First-principles data

[r2SCAN] Mn2Co4AlSi (space group R-3m): average DOS within approximately ±0.2 eV of the Fermi level = 0.359 states/eV per atom, near-EF spin polarization = 82.62 %, shear modulus (VRH average) = 127.6 GPa, E_VRH = 320.5 GPa, C11 = 417.8 GPa, C12 = 134.4 GPa
[HSE06] V2NbGe2 (space group No. 127): average DOS within approximately ±0.2 eV of the Fermi level = 0.515 states/eV per atom
[PBEsol] YIrAl (space group P-62m): average DOS within approximately ±0.2 eV of the Fermi level = 0.664 states/eV per atom
[PBEsol] Ca2ScAg4Ge3 (space group No. 115): average DOS within approximately ±0.2 eV of the Fermi level = 0.420 states/eV per atom, shear modulus (VRH average) = 26.69 GPa, E_VRH = 71.40 GPa, C11 = 93.29 GPa, C12 = 62.96 GPa, C13 = 57.71 GPa
[HSE06] anti-rutile dititanium nitride: average DOS within approximately ±0.2 eV of the Fermi level = 0.349 states/eV per atom
[MS-PBEl] Cu2VAlO4 (space group P-3m1): average DOS within approximately ±0.2 eV of the Fermi level = 0.280 states/eV per atom, near-EF spin polarization = 100 %, largest atomic spin magnetic moment = 1.790 Bohr magnetons
[TPSS] ε-Au3In, biaxial ε∥ = +2.25%, (001) plane: average DOS within approximately ±0.2 eV of the Fermi level = 0.329 states/eV per atom
[PBEsol] Zn7InN2 (space group No. 123), cell parameters taken from Mn7InN2 (remark: doubtful): average DOS within approximately ±0.2 eV of the Fermi level = 0.237 states/eV per atom
[PBEsol] CdZn2BiSb (space group No. 164), (0001)-plane biaxial strain: -1.5%, cell clamped out of plane: average DOS within approximately ±0.2 eV of the Fermi level = 0.341 states/eV per atom, energy relative to the unstrained structure = 4.832 meV per atom, average in-plane stress (tensile positive) = -1.988 GPa
[SG4] CaLaGeSn (space group No. 38): average DOS within approximately ±0.2 eV of the Fermi level = 0.650 states/eV per atom, mean carrier speed at the Fermi energy = 3.163 10⁵ m/s
[PBEsol] Fe4Co2SiGe (space group No. 115), shear strain of +4.5% between the [001] and [100] directions: average DOS within approximately ±0.2 eV of the Fermi level = 0.438 states/eV per atom, near-EF spin polarization = 38.50 %, largest atomic spin magnetic moment = 2.638 Bohr magnetons, energy relative to the unstrained structure = 10.15 meV per atom, σ_shear = 6.653 GPa
[HSE06] MnCu2B4 (space group No. 71): average DOS within approximately ±0.2 eV of the Fermi level = 0.153 states/eV per atom, near-EF spin polarization = 24.19 %, largest atomic spin magnetic moment = 3.130 Bohr magnetons
[TM] NbRh (space group P4/mmm): average DOS within approximately ±0.2 eV of the Fermi level = 0.829 states/eV per atom, mean carrier speed at the Fermi energy = 5.999 10⁵ m/s
[LDA] BaIr2Ga5 (space group No. 71): average DOS within approximately ±0.2 eV of the Fermi level = 0.423 states/eV per atom
[PBEsol] InGa3PNSb2 (space group Pmm2): average DOS within approximately ±0.2 eV of the Fermi level = 0.222 states/eV per atom
[rev-vdW-DF2] Hf3SSe2Te3 (space group No. 156): average DOS within approximately ±0.2 eV of the Fermi level = 0.240 states/eV per atom
[r2SCAN] Hf2Pt6B (space group No. 225), cell parameters taken from Ti2Pt6B: average DOS within approximately ±0.2 eV of the Fermi level = 0.969 states/eV per atom
[PBEsol] 4H-silver (space group No. 194), shear strain of +3% between the [1-100] and [11-20] directions: average DOS within approximately ±0.2 eV of the Fermi level = 0.271 states/eV per atom, mean carrier speed at the Fermi energy = 13.69 10⁵ m/s, energy relative to the unstrained structure = 1.249 meV per atom, σ_shear = 1.006 GPa
[r2SCAN] SrPt2AlGe (space group No. 129): average DOS within approximately ±0.2 eV of the Fermi level = 0.562 states/eV per atom
[r2SCAN] InYGa (space group No. 189): average DOS within approximately ±0.2 eV of the Fermi level = 0.599 states/eV per atom
[r²SCAN-L] TaZrCo4Mo2 (space group No. 115): average DOS within approximately ±0.2 eV of the Fermi level = 0.999 states/eV per atom
[LDA] Ag2CuIn4 (space group No. 12), external pressure of 1 GPa: average DOS within approximately ±0.2 eV of the Fermi level = 0.373 states/eV per atom
[r2SCAN] Ni2AuAl4 (space group No. 166): average DOS within approximately ±0.2 eV of the Fermi level = 0.420 states/eV per atom
[r²SCAN+rVV10] TaMo2W3Al2 (space group C2), -0.5% biaxial strain in the (001) plane: average DOS within approximately ±0.2 eV of the Fermi level = 0.294 states/eV per atom